{"compound": "Cs2PbClBr5", "space_group": "I4mm", "method": "AM05", "remark": "doubtful: the gap is so narrow that the bands may be crossed or inverted", "calculated lowest direct bandgap [eV]": 0.110}
{"compound": "MgAgSe2O6", "space_group": "C2/m", "system": "-1.2% uniaxial strain along [100]", "method": "HSE06", "density of states within about 0.2 eV of the Fermi energy [states/eV per atom]": 0.168, "E_strain [meV/atom]": 0.202, "uniaxial stress (+ tensile, − compressive) [GPa]": -0.349}
{"compound": "AlYSn2", "space_group": "I4/mmm", "method": "PET-OMat-S (machine-learned potential)", "Voigt–Reuss–Hill shear modulus [GPa]": 28.52, "aggregate Young's modulus Y (VRH) [GPa]": 73.29, "single-crystal elastic constant C11 [GPa]": 96.22, "single-crystal elastic constant C12 [GPa]": 46.91, "single-crystal elastic constant C13 [GPa]": 27.30, "single-crystal elastic constant C33 [GPa]": 115.3}
{"compound": "YRhPt", "space_group": "Imma", "system": "fixed LaRhPt cell", "method": "PBEsol", "bulk resistivity at room temperature [μΩ·cm]": 46.4}